- RuRhPt$_{6}$ (P4/mmm), Pt$_\text{Ru}^{0}$ defect, pure-element reservoirs, 32-atom supercell: DFT (PBEsol) E$_{f}$ -0.15 eV
- Cd$_{2}$Zn$_{5}$S$_{5}$Se$_{2}$ (R3m), O$_\text{i}^{0}$ defect, pure-element reservoirs, 42-atom supercell: DFT-LDA (remark: doubtful: it includes the strain energy of another functional's geometry) E$_{f}$ -0.26 eV
- Mg7In (C2/m), neutral In-on-Mg antisite (next to 12 Mg), 32-atom cell, In-rich: DFT (PBEsol) E$_{f}$ -0.42 eV
- ordered Ba$_{0.5}$Sr$_{0.5}$GaAl (P4mm), V$_\text{Ga}^{0}$ defect (site 2 of 2), pure-element reservoirs, 24-atom supercell: PET-OMat-S (machine-learned potential) E$_{f}$ 1.62 eV
- ordered Ga$_{0.5}$Al$_{0.5}$As (P1), V$_\text{Al}^{0}$ defect (site 2 of 3), pure-element reservoirs, 24-atom supercell: PET-OMat-S (machine-learned potential) E$_{f}$ 3.59 eV
- LaIrSbO (P4/nmm), Ir$_\text{La}^{0}$ defect, pure-element reservoirs, 32-atom supercell: hybrid DFT (HSE06) (remark: doubtful: it includes the strain energy of another functional's geometry) E$_{f}$ 6.64 eV
- NbTi$_{5}$Si$_{6}$ (Immm), C$_\text{i}^{0}$ defect, pure-element reservoirs, 24-atom supercell: r2SCAN+SOC (remark: doubtful: it includes the strain energy of another functional's geometry) E$_{f}$ 1.66 eV
- AgCu$_{2}$Al$_{4}$ (R-3m), V$_\text{Ag}^{0}$ defect, pure-element reservoirs, 28-atom supercell: hybrid DFT (HSE06) (remark: doubtful: it includes the strain energy of another functional's geometry) E$_{f}$ 0.72 eV
- V$_{2}$AlC MAX phase, N$_\text{i}^{0}$ defect, pure-element reservoirs, 32-atom supercell: TPSS (remark: doubtful: it includes the strain energy of another functional's geometry) E$_{f}$ -0.43 eV
- ordered W$_{0.75}$Mo$_{0.25}$Se$_{1.25}$Te$_{0.75}$ (P1), V$_\text{Se}^{0}$ defect (site 2 of 5), pure-element reservoirs, 24-atom supercell: MACE-MPA-0 (machine-learned potential) (remark: doubtful: it includes the strain energy of another functional's geometry) E$_{f}$ 2.30 eV
- Li2PdBr6 (P-31m), neutral Li vacancy, 27-atom cell, from the pure elements: PET-OMat-S+D3(BJ) (machine-learned potential) E$_{f}$ 3.96 eV
- ZnNbF$_{6}$ (P312), F$_\text{i}^{0}$ defect, pure-element reservoirs, 24-atom supercell: DFT (r2SCAN) E$_{f}$ -3.85 eV
- Y$_{3}$Ni$_{8}$Ag (Cm), V$_\text{Ni}^{0}$ defect (site 3 of 4), pure-element reservoirs, 36-atom supercell: PET-OMat-S (machine-learned potential) E$_{f}$ 1.68 eV
- half-Heusler YbPtSb, Sb$_\text{Pt}^{0}$ defect, pure-element reservoirs, 24-atom supercell: DFT (PBEsol) E$_{f}$ 1.99 eV
- Ta$_{4}$Mo$_{3}$Ir (Pmmm), V$_\text{Ir}^{0}$ defect, pure-element reservoirs, 32-atom supercell: vdW-DF3-opt1 (remark: doubtful: it includes the strain energy of another functional's geometry) E$_{f}$ 3.43 eV
- Nb$_{3}$Mo$_{3}$CoAl (R3), V$_\text{Nb}^{0}$ defect, pure-element reservoirs, 32-atom supercell: hybrid DFT (HSE06) (remark: doubtful: it includes the strain energy of another functional's geometry) E$_{f}$ 3.54 eV
- Ti$_{4}$BiN$_{2}$S (P-6m2), Ti$_\text{Bi}^{0}$ defect, pure-element reservoirs, 32-atom supercell: hybrid DFT (HSE06) (remark: doubtful: it includes the strain energy of another functional's geometry) E$_{f}$ 0.10 eV
- Bi$_{3}$O$_{4}$Br (P4/mmm), V$_\text{Bi}^{0}$ defect (8-fold site), pure-element reservoirs, 32-atom supercell: vdW-DF2 (remark: doubtful: it includes the strain energy of another functional's geometry) E$_{f}$ 6.08 eV
- ordered Sn$_{0.1875}$Si$_{0.8125}$ (Cm), V$_\text{Si}^{0}$ defect (site 13 of 13), Sn-rich case, periodic cell with 48 atoms: N12 (remark: doubtful: it includes the strain energy of another functional's geometry) E$_{f}$ 3.91 eV
- HfNi$_{6}$Si$_{4}$ (P-6m2), V$_\text{Ni}^{0}$ defect (11-fold site), pure-element reservoirs, 33-atom supercell: r2SCAN+rVV10 E$_{f}$ 1.76 eV
- VCo$_{6}$Ge (P4/mmm), Vac$_\text{V}^{0}$ defect, pure-element reservoirs, 32-atom supercell: DFT (r2SCAN) (remark: doubtful) E$_{f}$ 2.09 eV
- Ba6RhSb2 (P31m), neutral Rh-on-Sb antisite, 27-atom cell, from the pure elements: hybrid DFT (HSE06) (remark: doubtful: it includes the strain energy of another functional's geometry) E$_{f}$ 2.45 eV
- W2TiVO8 (P2/m), neutral O vacancy (next to 2 Ti and 1 W), 24-atom cell, from the pure elements: r2SCAN+D3(BJ) (remark: not the ground state) E$_{f}$ 6.43 eV
- La$_{3}$ZrSb$_{5}$ (P6$_{3}$/mcm), V$_\text{Sb}^{0}$ defect (8-fold site), pure-element reservoirs, 36-atom supercell: DFT-LDA (remark: doubtful: it includes the strain energy of another functional's geometry) E$_{f}$ 1.83 eV